Calculations on the reaction HCl(g) → Cl(surface) + 1/2 H2(g) on Cl adsorbed on clean Cu(110), coverage 11.2 nm⁻² (in-plane supercell area: 0.72 nm2) with RPBE//r2SCAN+rVV10 (remark: r2SCAN+rVV10 missed its lab check; a rebuilt layer, which a real surface needn't reach) yield a ΔEr averaged over coverage from 0 to this value of -0.27 eV.
With LC-ωPBE-D3(BJ)/SMD//B3LYP-D4 with no outer waters, we obtain for the solution-phase exchange [AsO2(OH)2]⁻ + C4H6O6 ⇄ [As(C4H3O6)(OH)3]⁻ + H2O (solvent: water) (ligand, in any protonation state: L-tartrate) (remark: not checked against measurements, and ωB97M-V/SMD's mean absolute error on binding constants is 8.1 log units) a base-10 logarithm of the equilibrium constant at 25 °C of 4.6.
With HSE06+D3(BJ)//r2SCAN+rVV10, we obtain for Au_4 on bare wz-ZnO(10-10) (not reacted with the substrate) (remark: the same calculation in r2SCAN+rVV10 missed its lab check; a larger cell may hold a lower, longer shape) an energy of the heaped or upright form less the flat-lying form of 0.13 eV.
Calculations on a neutral N vacancy in TaN in P-6m2 with optB86b-vdW on r2SCAN geometries (remark: not checked against measurements; may not be converged with the cell's size) yield a formation energy referenced to N2 of 5.05 eV.